Simulation summary

Crystal  Symmetry  Theory  Result
rhombohedral Na3C2As  #166  r2SCAN  ρ_0λ 83.9 10⁻¹⁶ Ω m²; best-axis resistivity scaling figure of merit ρ_0 × λ 56.5 10⁻¹⁶ Ω m²; current spin polarization (I_maj − I_min)/(I_maj + I_min) 0.00 %
monoclinic ordered ZrGe0.125Si0.875  #8  r2SCAN  ρ_0λ 33.4 10⁻¹⁶ Ω m²; best-axis resistivity scaling figure of merit ρ_0 × λ 31.9 10⁻¹⁶ Ω m²; ρ_0λ along the worst transport axis 35.4 10⁻¹⁶ Ω m²; current spin polarization (I_maj − I_min)/(I_maj + I_min) 0.00 %
orthorhombic ScTi5N3  #31  r2SCAN  ρ_0λ 19.4 10⁻¹⁶ Ω m²; best-axis resistivity scaling figure of merit ρ_0 × λ 14.5 10⁻¹⁶ Ω m²; ρ_0λ along the worst transport axis 24.5 10⁻¹⁶ Ω m²; current spin polarization (I_maj − I_min)/(I_maj + I_min) 0.00 %
trigonal Y2Co3Si6  #164  r2SCAN  ρ_0λ 20.0 10⁻¹⁶ Ω m²; best-axis resistivity scaling figure of merit ρ_0 × λ 15.3 10⁻¹⁶ Ω m²; ρ_0λ along the worst transport axis 51.2 10⁻¹⁶ Ω m²; current spin polarization (I_maj − I_min)/(I_maj + I_min) 0.00 %
rhombohedral Hf4Zr8C8S5  #160  r2SCAN  ρ_0λ 33.9 10⁻¹⁶ Ω m²; best-axis resistivity scaling figure of merit ρ_0 × λ 22.9 10⁻¹⁶ Ω m²; ρ_0λ along the worst transport axis 798.3 10⁻¹⁶ Ω m²; current spin polarization (I_maj − I_min)/(I_maj + I_min) 0.00 %
monoclinic U4Zr5C9  #12  r2SCAN  ρ_0λ 29.8 10⁻¹⁶ Ω m²; best-axis resistivity scaling figure of merit ρ_0 × λ 25.4 10⁻¹⁶ Ω m²; ρ_0λ along the worst transport axis 35.0 10⁻¹⁶ Ω m²; current spin polarization (I_maj − I_min)/(I_maj + I_min) 0.00 %
trigonal Nb3GaSi5  #152  r2SCAN  ρ_0λ 28.9 10⁻¹⁶ Ω m²; best-axis resistivity scaling figure of merit ρ_0 × λ 23.7 10⁻¹⁶ Ω m²; ρ_0λ along the worst transport axis 32.6 10⁻¹⁶ Ω m²; current spin polarization (I_maj − I_min)/(I_maj + I_min) 0.00 %
trigonal TaWSe4  #164  r2SCAN+D4  ρ_0λ 30.8 10⁻¹⁶ Ω m²; best-axis resistivity scaling figure of merit ρ_0 × λ 20.5 10⁻¹⁶ Ω m²; current spin polarization (I_maj − I_min)/(I_maj + I_min) 0.00 %
tetragonal Tb5Ag2Sb  #140  r2SCAN+rVV10  ρ_0λ 25.5 10⁻¹⁶ Ω m²; best-axis resistivity scaling figure of merit ρ_0 × λ 25.1 10⁻¹⁶ Ω m²; ρ_0λ along the worst transport axis 26.3 10⁻¹⁶ Ω m²; current spin polarization (I_maj − I_min)/(I_maj + I_min) 0.00 %
UZr2C3  C2/m  r2SCAN  ρ_0λ 18.5 10⁻¹⁶ Ω m²; best-axis resistivity scaling figure of merit ρ_0 × λ 16.6 10⁻¹⁶ Ω m²; ρ_0λ along the worst transport axis 19.7 10⁻¹⁶ Ω m²; current spin polarization (I_maj − I_min)/(I_maj + I_min) 0.00 %
tetragonal Ta2W2As  #99  r2SCAN  ρ_0λ 19.2 10⁻¹⁶ Ω m²; best-axis resistivity scaling figure of merit ρ_0 × λ 15.8 10⁻¹⁶ Ω m²; ρ_0λ along the worst transport axis 33.8 10⁻¹⁶ Ω m²; current spin polarization (I_maj − I_min)/(I_maj + I_min) 0.00 %
tetragonal W5Si3  #129  r2SCAN  ρ_0λ 27.6 10⁻¹⁶ Ω m²; best-axis resistivity scaling figure of merit ρ_0 × λ 21.4 10⁻¹⁶ Ω m²; ρ_0λ along the worst transport axis 65.3 10⁻¹⁶ Ω m²; current spin polarization (I_maj − I_min)/(I_maj + I_min) 0.00 %